{"formula": "tin-doped HfO2, monoclinic P21/c polymorph, 12.5% cation-site doping", "case": "fully relaxed Hf28Sn4O64 supercell, one special quasi-random structure", "xc": "LDA", "orientationally averaged static dielectric constant, clamped cell": 17.2, "smallest principal component of the clamped static dielectric tensor": 14.2, "middle eigenvalue of the static dielectric tensor at fixed strain": 17.8, "largest principal static dielectric constant at fixed strain": 19.6}
{"formula": "interstitial F in amorphous In-Ga-Zn oxide (In:Ga:Zn = 1:3:2)", "case": "at a site where it rests at charge -1 as a fluoride ion, with F bonded to Zn at 2.03 Å, Ga at 2.03 Å, Fermi level at the conduction band minimum, against ½F2", "xc": "HSE06 (relaxed in HSE06)", "remark": "a learned potential made the glass; not checked against measurements; one site in one model", "ΔE_f (charge -1) [eV]": -3.46}
{"formula": "a-SiO2 with a surface OH coverage of 4.1 per nm²", "case": "reaction [C4H6O2]H* + RuO4 → [C4H6O2]ORuO2(OH)* at a full inhibitor layer of butanoic acid (bound by nPrCOOH + OH* → C4H7O2* + H2O; 3.4 per nm²), less one molecule per cell,, 1.45 nm² periodic slab model", "xc": "r2SCAN+rVV10", "remark": "one patch of a glass that a learned potential made; the slab has a lower form", "reacting H–O bond distance at the saddle point [Å]": 1.12, "reacting C–O bond distance at the saddle point [Å]": 2.61, "reacting C–H bond distance at the saddle point [Å]": 1.48}
{"formula": "gaseous sulfur hexafluoride (SF6)", "case": "S atom (bonded to 6 F), isolated gas-phase molecule", "xc": "PBEsol ΔSCF on r2SCAN+rVV10 geometries", "S 2p3/2 BE (vs. E_vac, one-point calibration to experiment) [eV]": 179.57, "sulfur 2p3/2 core-electron binding energy shift (ΔCEBE) from S bonded to 2 H in gaseous H2S [eV]": 9.37}
{"formula": "rhombohedral yttrium oxyfluoride", "case": "C_Y defect", "xc": "G0W0 from r2SCAN + r2SCAN relaxation energies", "remark": "the host's gap may be too narrow; not converged with the cell's size; not checked against measurements", "(+/-) transition level above the valence band [eV]": 5.03}
{"formula": "gas-phase dissociation Ta(NtBu)H2 → Ta(NtBu)H + H", "xc": "PBE0-D3(BJ)//ωB97X-D3(BJ)", "remark": "not checked against measurements; a ground state's spin is unsure; lacks the spin-orbit correction", "dissociation energy at 0 K [eV]": 3.27}
{"formula": "Cl-decorated MoS2 single layer, 11.5 Cl adatoms per nm²", "case": "in-plane supercell area: 1.40 nm2", "xc": "r2SCAN+rVV10", "remark": "a rebuilt layer, which a real surface needn't reach", "back bonds broken per computational cell": 16}
{"formula": "zinc-blende GeSi", "sg": "F-43m", "case": "B on Ge's site, ordered model, charge -1, no free-carrier scattering, 1e20 defects/cm³", "xc": "HSE06 (partly with r2SCAN force constants) + T-matrix and Boltzmann transport", "remark": "the same calculation in r2SCAN missed its lab check on dopants that give free carriers; the real, disordered material conducts heat much less well", "reduction in lattice thermal conductivity at 300 K [%]": 40, "increase in inverse thermal conductivity at 300 K [m K/kW]": 5.1}
{"formula": "MnP-type NiSi", "sg": "Pnma", "case": "Cr on Ni's site next to a vacancy of Ni, in the lowest form on its migration path", "xc": "PBEsol", "remark": "a rival form or path lies close; not checked against measurements", "trace of the relaxation volume tensor [Å³]": -1.7}
{"formula": "oxygen vacancy (V_O) close to the interface between amorphous SiO2 and amorphous InGaZnO4 (model 2)", "case": "1.2 Å into the amorphous InGaZnO4 from interface 1, total charge 0, reaction: the O vacancy + H2 → 2 H on its cations", "xc": "RPBE", "remark": "one path at one site in one model; the products have a lower arrangement; not checked against measurements", "energy of the reaction-path end point relative to the neutral site and H2 at infinite separation [eV]": 1.10}
{"formula": "IrSn2", "sg": "Fm-3m", "case": "structure optimized with r2SCAN", "xc": "r2SCAN + Boltzmann transport with a constant relaxation time", "remark": "this method missed its lab check on Hall coefficients for a constant mean free path", "295 K ordinary Hall coeff. (low field, − for electrons, + for holes) [×10⁻¹⁰ m³/C]": 2.73}
{"formula": "Mo(110) surface with a 1/2 ML (2×1) oxygen overlayer in threefold sites", "case": "Hf atom (bonded to 3 N and 5 C, and to 2 O of the surface) of intact adsorbed HfCp(NMe2)3, 0.89 nm⁻² coverage", "xc": "r2SCAN ΔSCF on r2SCAN+rVV10 geometries", "remark": "not checked against measurements; at best metastable, as a reacted form is lower; less sure for a transition metal in a compound", "core-level Hf 4f7/2 binding-energy shift (relative to Hf bonded to 3 N and 5 C in gaseous HfCp(NMe2)3, after adding the adsorbate-free surface's work function) [eV]": 1.02, "initial-state part of the Hf 4f7/2 shift (relative to Hf bonded to 3 N and 5 C in gaseous HfCp(NMe2)3, after adding the adsorbate-free surface's work function) [eV]": 2.66, "final-state (screening) part of the Hf 4f7/2 shift (relative to Hf bonded to 3 N and 5 C in gaseous HfCp(NMe2)3, after adding the adsorbate-free surface's work function) [eV]": -1.64}